{"compound": "InSiSe3(0001)", "space_group": "P-31m", "method": "r²SCAN+rVV10", "γ_surf [J m⁻²]": 0.14}
{"compound": "Y3GaN2(10-11)", "space_group": "P63/mmc", "method": "r2SCAN", "γ_surf [J m⁻²]": 1.26}